Crystal & Space group & expt. & Theory & Result \\
\hline
Br4KLiSr & #11 & - & r2SCAN+rVV10 & Li NQCC (absolute value) 0.036 MHz; highest ν_NQR(Li) 0.018 MHz; Vzz(Sr) 4.37 ×10²¹ V/m²; η of the EFG at Sr 0.58; Sr NQCC (absolute value) 32.2 MHz; highest ν_NQR(Sr) 5.22 MHz \\
FeIr & #8 & - & r2SCAN & N(EF) 0.72 per eV per atom \\
C7H7BO3 & #9 & - & r2SCAN & r2SCAN-calculated gap in the absence of spin-orbit effects 2.94 eV \\
Ir2Mg2Si & #71 & - & r2SCAN & hyperbolic bandwidth 0.00 eV; interband ε2 averaged over 800–2500 nm 18 \\
GeMnRh & #194 & - & r2SCAN & bare Drude plasma energy 6.00 eV; lowest bare plasma energy over all polarisations 5.82 eV; energy of the lowest plasmon mode 19.89 eV; −Re(ε)/Im(ε) at a wavelength of 633 nm 0.04; solar absorptance of an opaque sample 43 %; visible transmittance T_vis at a film thickness of 10 nm 30 % \\
CeBr3 (cerium bromide) & #63 & CeBr3 (P63/m): formation enthalpy -891.4 kJ/mol (298 K) & r2SCAN+rVV10 & heat of formation -2.18 eV/atom \\
Cu2Fe3Pd4 & #12 & - & r2SCAN & average volume per atom 13.4 Å³/atom \\
Bi2Mg8Pd & #12 & - & r2SCAN & interband ε2 at 3 eV 12; interband ε2 at 5 eV 3.5 \\
MnNpI6 & P-31m & - & r2SCAN+U+rVV10 shifted to the HSE06 gap & theoretical absorption onset energy minus bandgap 0.14 eV; direct-transition absorption onset at α = 10 × 10⁴ cm⁻¹ 3.63 eV; 589 nm absorption coefficient due to k-conserving transitions 1.1 per μm; photovoltaic efficiency limit of a 0.5 μm film from direct optical transitions 19.8 % \\
Br6H2Pu & #15 & - & r2SCAN+rVV10 & mh* (∥ b) 7.1 m0; hole eff. mass (6° from a) 7.7 m0; m* of holes at 6° from the normal to (001) 17 m0 \\
AlInO3 & #194 & - & r2SCAN & average net Bader charge per In atom 1.98 e; average net Bader charge per Al atom 2.58 e; average net Bader charge per O atom -1.52 e \\
AgBrClNa & #187 & - & r2SCAN+SOC & spin-orbit-induced spin splitting in the valence band 73 meV; spin splitting of the conduction band 0.00 meV \\
Ag2Ca2IrO6 & #12 & - & r2SCAN & electron density-of-states effective mass 5.6 m0; effective density of states in the conduction band at 300 K 3.3e+20 per cm³; ΔE to next CB (same spin) 0.38 eV; effective mass of a hole (m*h) 2.8 m0; DOS effective mass m*_DOS (holes) 3.0 m0; effective density of states in the valence band at 300 K 1.3e+20 per cm³ \\
Cl6InKV & #163 & - & r2SCAN+U+rVV10 & ab-plane hole mass 31 m0 \\
PtZr5 & #123 & - & r2SCAN & 4d-projected electron count per Zr site in the occupied bands 3.1; mean energy of the filled zirconium 4d states measured from the Fermi level -1.54 eV; 5d-projected electron count per Pt site in the occupied bands 8.9; mean energy of the filled platinum 5d states measured from the Fermi level -4.15 eV \\
AuCTi3 & #11 & - & r2SCAN & theoretical band gap with SOC 0.00 eV \\